First-principles data

Calculations on acetic acid adsorbed on bare monoclinic HfO2(001) (coverage 0.95 per nm², reacted: split into C2H3O (on Hf and O) and OH (on Hf), 1 C-O bond opened) with ωB97M-V//r2SCAN+rVV10 (remark: the surface is metastable, as it has a lower form; other products may be lower) yield an energy change on reactive adsorption of the gas-phase molecule (negative if exothermic) of -3.80 eV.
Calculations on the gas-phase oxidative addition IrCp(CO) + SiH2Cl2 → IrH(SiHCl2)Cp(CO) with PW6B95-D3(BJ)//ωB97X-D3(BJ) (remark: the same calculation in ωB97M-V missed its lab check on transition metals' reaction enthalpies; strong spin-orbit coupling is left out) yield a ΔH_rxn at 298 K of -314.1 kJ/mol.
Calculations on the recoil ejection of CuCl from the surface of pristine Cu(110) after an uptake of 1.4 Cl atoms nm⁻² (kick along the outward normal to the group CuCl as a whole with ligands that it shared with its neighbours, which has 7 Cu-Cu and 1 Cl-Cu bonds to the surface and whose Cu lies 1.83 Å below the highest atom, 0.72 nm² cell at 0 K) with r2SCAN molecular dynamics (remark: not checked against measurements) yield an estimated outward translational kinetic energy of emitted CuCl far from the surface, given a recoil of 4.452 eV of 0.01 eV and an estimated outward translational kinetic energy of emitted CuCl far from the surface, given a recoil of 6.4 eV of 2.06 eV.
Calculations on the gas-phase bond fission of WH6 yielding WH5 + H with PBE0-D3(BJ)//ωB97X-D3(BJ) (remark: not checked against measurements) yield a bond strength (BDE, 0 K) of 2.67 eV.
With HSE06 on r2SCAN geometries, we obtain for an O atom (bonded to 1 In and 3 Zn; 3.08 Å from the defect) at interstitial H (charge +1; as a hydroxyl; nearest metals Ga at 2.5 Å, In at 2.6 Å, In at 2.7 Å, In at 2.9 Å and Ga at 2.9 Å) in InGaZnO4 in the amorphous phase (remark: such values missed their lab check; a learned potential made the glass; includes a lasting rearrangement of the glass) a ¹⁷O C_Q of -1.15 MHz.
Calculations on the reaction Ti(CH3NCH2)(N(CH3)2)3* → Ti(N(CH3)2)3* + CH3NCH2* on Si-terminated C49-TiSi2(021) (axes a < c < b) with rev-vdW-DF2 (remark: this method missed its lab check; the saddle has no imaginary mode on a rigid slab; the barrier may be too low, as DFT didn't follow the whole path) yield a reaction barrier measured from the adsorbed reactant of 1.24 eV.
With r²SCAN, we obtain for the point defect Ti_i in orthorhombic ZrO2 [Pca21] a nearest-neighbor Ti-O distance (charge state +4) of 1.89 Å, a nearest-neighbor Ti-O distance (charge state +3) of 1.92 Å, a nearest-neighbor Ti-O distance (charge state +2) of 1.94 Å, a nearest-neighbor Ti-O distance (charge state +1) of 1.96 Å and a nearest-neighbor Ti-O distance (charge state 0) of 2.03 Å.
With rev-vdW-DF2, we obtain for H2Se adsorbed on a bare CoSi2(111) slab with a Si-Co-Si surface trilayer (coverage 0.91 per nm², reacted: split into SeH (on Co and Si) and H (on Co), 1 Se-H bond opened) (remark: not checked against measurements; other products may be lower) an energy change on reactive adsorption of the gas-phase molecule (negative if exothermic) of -1.91 eV.
With HSE, we obtain for the F_C–F_i complex in 4H-SiC [P63mc] (in its lowest form at each charge) (remark: not checked against measurements) a P_min (q = +2, EF at VBM), lowest principal value of the elastic dipole tensor Pij (P > 0 for expansion) of 6.0 eV, an elastic dipole tensor, middle principal component, q = +2, EF at VBM, positive if the defect expands the lattice of 11.1 eV and a highest elastic dipole principal value for the defect with charge +2, Fermi level at the top of the valence band (expansion positive) of 27.5 eV.
Calculations on manganese replacing gallium at the intrinsic stacking fault on the (111) plane in cubic GaSb [F-43m] (charge -1) with r²SCAN yield a μ(Mn) at the nearest site to the fault plane of 4.42 Bohr magnetons and a m_Mn away from the fault (bulk-like site) of 4.41 Bohr magnetons.
With HSE, we obtain for chlorine hopping between interstitial positions in diamond (C) (path: the lowest for long-range travel, charge -1) (remark: a change of spin could lower the barrier) a migration barrier Em of 2.59 eV.
Calculations on the etch step SOCl2(g) → Cl (on 1 Mg) + SOCl (on 2 Mg and 1 O) (SOCl2 breaking its S-Cl bond) on adsorbate-free MgO(100) (1.41 nm² cell) with r2SCAN+rVV10 yield a ΔZPE‡ (relative to the adsorbed state) of -0.01 eV, a zero-point energy correction to the TS energy with respect to the isolated reactants of 0.01 eV, a ZPE correction to E_ads (before reaction) of 0.02 eV and a ΔZPE of reaction, from isolated reactants to product of 0.03 eV.
With RPBE, we obtain for the (410)[001] symmetric tilt CSL boundary (Σ = 17) in B1-phase TiC (remark: not checked against measurements) a grain boundary formation energy of 2.286 J/m^2.
With HSE06 on r2SCAN+rVV10 geometries, we obtain for wurtzite-type Ga0.75Sc0.25N with indium substituted on 8.33% of the cation sites (stress-free, one quasi-random Ga32Sc12In4N48 cell, uniform polarization reversal through the layered hexagonal structure) (remark: not checked against measurements) a ferroelectric switching barrier of 269.5 meV per formula unit.
With r2SCAN+rVV10, we obtain for HfI4 adsorbed on a full inhibitor layer of acetic acid (bound by AcOH + NH2* → C2H3O2* + NH3; 4.3 per nm²), less one molecule per cell, on amorphous Si3N4, surface groups: 4.3 NH2/nm² + 4.3 NH/nm² (1.16 nm² cell) (remark: not checked against measurements; one patch of a glass that a learned potential made; the slab has a lower form) an E_ads of the molecule (negative = bound) of -1.84 eV.
With HSE06//r2SCAN+rVV10, we obtain for the removal of one surface atom as PCl3(g) on InP(110) + 5.4 Cl/nm² (adsorbed on the bare surface) (1.47 nm² cell) (remark: not checked against measurements; a rebuilt layer, which a real surface needn't reach; an upper bound) a minimum removal energy over the sites sampled, any ligands coming from the surface of 2.83 eV.